Simulation summary

We ran r2SCAN+U on VPO4·H2O (No. 15) and found that its electron mass (at 18° from a) is 2.6 m_e, its electron mass (along b) is 4.4 m_e and its electron mass (at 18° from the normal to the ab plane) is 24 m_e.